Simulation summary

Compound & Space group & Theory & Result & observed \\
\hline
rhombohedral Zr$_{2}$AsS & R3m & DFT (r2SCAN) & density 6.24 g/cm³; energy above competing phases 161 meV/atom; cohesive energy 5.74 eV/atom; states at Fermi level 0.61 per eV per atom & - \\
trigonal AlGeO$_{3}$ & P$\bar{3}$1m & DFT (r2SCAN) & density 4.21 g/cm³; energy above competing phases 19 meV/atom; cohesive energy 5.66 eV/atom & - \\
triclinic Bi$_{17}$W$_{3}$O$_{34}$ & P1 & r²SCAN+U & density 8.83 g/cm³; energy above competing phases 49 meV/atom & - \\
triclinic CaCu$_{2}$V$_{2}$O$_{8}$ & P$\bar{1}$ & r²SCAN+U & density 3.98 g/cm³; energy above competing phases 32 meV/atom & - \\
hexagonal Cs$_{6}$MgS$_{4}$ & P6$_{3}$mc & r²SCAN+rVV10 & density 3.87 g/cm³; energy above competing phases -9 meV/atom; cohesive energy 3.12 eV/atom & - \\
Ga4Al2O9 & C2/m & DFT (r2SCAN) & density 5.25 g/cm³; energy above competing phases 3 meV/atom; cohesive energy 5.43 eV/atom & - \\
Tl2In17 & R-3m & DFT (r2SCAN) & density 7.35 g/cm³; cohesive energy 2.34 eV/atom; states at Fermi level 0.47 per eV per atom & - \\
double perovskite Ba$_{2}$YbNbO$_{6}$ & - & DFT (r2SCAN) & density 7.13 g/cm³; energy above competing phases -76 meV/atom; cohesive energy 6.26 eV/atom & - \\
tetragonal Hf$_{2}$Pd$_{2}$In & P4/mbm & DFT (PBEsol) & density 12.24 g/cm³; energy above competing phases 12 meV/atom; states at Fermi level 0.50 per eV per atom & - \\
orthorhombic BaNiGe & Pnma & r²SCAN+rVV10 & density 6.02 g/cm³; energy above competing phases -36 meV/atom; cohesive energy 4.28 eV/atom; states at Fermi level 0.62 per eV per atom & - \\
tetragonal ReAlGe & P4/nmm & r²SCAN+rVV10 & density 11.11 g/cm³; energy above competing phases 32 meV/atom; cohesive energy 5.51 eV/atom & - \\
Ca3CdTe4 & P-43m & r²SCAN+rVV10 & density 3.73 g/cm³; energy above competing phases 275 meV/atom; cohesive energy 3.55 eV/atom & - \\
tetragonal Sc$_{2}$Co & I4/mcm & r²SCAN+rVV10 & density 4.44 g/cm³; energy above competing phases 71 meV/atom; cohesive energy 4.58 eV/atom; states at Fermi level 0.96 per eV per atom & - \\
tetragonal DyZrSn & I4/mmm & DFT (r2SCAN) & density 7.88 g/cm³; energy above competing phases 29 meV/atom; states at Fermi level 0.59 per eV per atom & - \\
orthorhombic Ti$_{3}$ZnN & Cmcm & r²SCAN+rVV10 & density 5.53 g/cm³; energy above competing phases -26 meV/atom; cohesive energy 5.28 eV/atom; states at Fermi level 0.66 per eV per atom & - \\
orthorhombic Ca$_{2}$AlGe & Amm2 & DFT (r2SCAN) & density 2.83 g/cm³; energy above competing phases 32 meV/atom; cohesive energy 3.48 eV/atom; states at Fermi level 0.28 per eV per atom & - \\
cubic Li$_{2}$PdIn & F$\bar{4}$3m & DFT (PBEsol) & density 6.21 g/cm³; energy above competing phases -36 meV/atom; states at Fermi level 0.37 per eV per atom & - \\
CaBe2Ge2-type ThNi$_{2}$P$_{2}$ & - & r²SCAN+rVV10 & density 9.12 g/cm³; energy above competing phases 35 meV/atom; cohesive energy 5.75 eV/atom; states at Fermi level 0.43 per eV per atom & - \\
monoclinic Na$_{2}$Ni$_{3}$O$_{5}$ & C2/m & r²SCAN+U & density 5.23 g/cm³; energy above competing phases 42 meV/atom; states at Fermi level 0.19 per eV per atom & - \\
monoclinic Sc$_{4}$SiTe$_{3}$ & P2/c & DFT (r2SCAN) & density 5.02 g/cm³; energy above competing phases 5 meV/atom; cohesive energy 4.69 eV/atom; states at Fermi level 0.46 per eV per atom & - \\
orthorhombic AcMg$_{2}$Cu & Cmcm & DFT (r2SCAN) & density 5.61 g/cm³; energy above competing phases 1 meV/atom; cohesive energy 2.85 eV/atom; states at Fermi level 0.54 per eV per atom & - \\
tetragonal SnGe$_{2}$O$_{6}$ & P4$_{2}$/mnm & r²SCAN+rVV10 & density 6.56 g/cm³; energy above competing phases 35 meV/atom; cohesive energy 5.07 eV/atom & - \\
orthorhombic La$_{4}$O$_{4}$Se$_{3}$ & Amm2 & r²SCAN+rVV10 & density 6.19 g/cm³; energy above competing phases -36 meV/atom; cohesive energy 6.47 eV/atom & density 6.18 g/cm³ (X-ray density) \\
triclinic Cu$_{2}$InAlSe$_{2}$S$_{2}$ & P1 & r²SCAN+rVV10 & density 4.84 g/cm³; energy above competing phases 41 meV/atom; cohesive energy 3.98 eV/atom & - \\
orthorhombic HfBeBi & Cmcm & r²SCAN+rVV10 & density 10.56 g/cm³; energy above competing phases -28 meV/atom; cohesive energy 4.66 eV/atom; states at Fermi level 0.32 per eV per atom & - \\
trigonal Sr$_{3}$ZnNb$_{2}$O$_{9}$ & P$\bar{3}$m1 & DFT (r2SCAN) & density 5.62 g/cm³; energy above competing phases -6 meV/atom; cohesive energy 6.00 eV/atom & density 5.667 g/cm³ (1:2 ordered hexagonal perovskite, theoretical density from lattice parameters) \\
Sb4SiTe7 & P-3m1 & r²SCAN+D4 & density 6.19 g/cm³; energy above competing phases 66 meV/atom & - \\
monoclinic ZnSnSbP & Cc & r²SCAN+rVV10 & density 5.31 g/cm³; energy above competing phases 24 meV/atom; cohesive energy 3.02 eV/atom & - \\
orthorhombic SrIrAs$_{2}$ & Cmcm & DFT (r2SCAN) & density 8.33 g/cm³; energy above competing phases 52 meV/atom; cohesive energy 4.48 eV/atom; states at Fermi level 0.40 per eV per atom & - \\
tetragonal MgZn$_{3}$Te$_{4}$ & I$\bar{4}$2m & DFT (r2SCAN) & density 5.08 g/cm³; energy above competing phases 13 meV/atom; cohesive energy 2.58 eV/atom & - \\
rhombohedral Zr$_{5}$Bi & R32 & DFT (r2SCAN) & density 7.84 g/cm³; energy above competing phases 88 meV/atom; cohesive energy 5.25 eV/atom; states at Fermi level 0.90 per eV per atom & - \\
ZnIn2SnP4 & I-4 & DFT (r2SCAN) & density 4.62 g/cm³; cohesive energy 3.21 eV/atom & - \\